Q: What does DFT-PBEsol give for GeSi2O6 [C222] (+3.6% biaxial strain in the (100) plane)?
A: The energy relative to the unstrained cell is 19.73 meV/atom and the mean in-plane stress, positive in tension is 6.011 GPa.